Simulation summary

Within DFT (PBEsol), the band of the symmetric C-H stretch of CH3 bonded to O (one mode per cell) at the reacting site after the step MeOH → OMe* + H* (MeOH dissociates at a bond to H) on Ru(0001) with 0.25 ML of O in hcp hollows, (2×2) (slab model with a cell area of 1.0 nm²) (remark: not checked against measurements; the product may have lower forms) is found to have an infrared intensity (per cell, field normal to the surface) of 14 km/mol.
A C atom (in C3H8N; bonded to 2 H, C and N) of the adsorbed product of the step Hf(NEtMe)4 → Hf(NEtMe)3* + NEtMe* on siloxane-bridged bare (0001) termination of α-quartz SiO2 (0.70 nm⁻² coverage) was studied in r2SCAN ΔSCF on r2SCAN+rVV10 geometries (remark: not checked against measurements; the product may have lower forms), where its core-level C 1s binding-energy shift (relative to C bonded to 2 H, N and C in gaseous Hf(NEtMe)4) equals 0.79 eV, its initial-state part of the C 1s shift (relative to C bonded to 2 H, N and C in gaseous Hf(NEtMe)4) equals 1.65 eV and its final-state (screening) part of the C 1s shift (relative to C bonded to 2 H, N and C in gaseous Hf(NEtMe)4) equals -0.86 eV.
Within HISS, an interstitial O defect in the near-interface region of a SiO2/4H-SiC(11-20) stack (1.4 Å into the 4H-SiC from interface 1, bonded to 2 Si at charge +2, bonded to 3 Si at charge -2) (remark: one site in one model; shallow levels aren't counted; includes a wider rearrangement of the stack; its rebonding leaves an atom further out short of a bond; the defect moves or rebonds away from this site) is found to have a stable charge with the Fermi level at the VBM of 4H-SiC of 2 e and a stable charge with the Fermi level at the CBM of 4H-SiC of 0.00 e.
Within LAK on r2SCAN geometries, an O atom (bonded to 4 In; 3.01 Å from the defect) at an O vacancy (charge 0; the missing O was bonded to 4 In; nearest metals In at 1.8 Å, In at 1.9 Å, In at 2.2 Å, In at 2.9 Å and In at 3.5 Å) in amorphous-phase In2O3 (remark: such values missed their lab check; a learned potential made the glass; it may ionize in a larger cell) is found to have a quadrupole coupling C_Q of ¹⁷O of 1.95 MHz.